First-principles data

Mo$_{2}$Se$_{3}$Te (space group C2/m), sheet, 1L / HSE06+BSE / binding energy E$_{bind}$ of the lowest momentum-direct exciton: 0.483 eV / spectral position of the lowest-energy bright exciton: 1.440 eV
brannerite-type zinc metavanadate / HSE06+BSE / binding energy E$_{bind}$ of the lowest momentum-direct exciton: 0.544 eV / spectral position of the lowest-energy bright exciton: 3.271 eV / n at 589 nm including e–h interaction: 2.526